Calculated properties

formula; space group; functional; formation energy [eV per atom]
Ca3Co2Pt2P4; P-3m1, #164; GGA-PBE; -0.93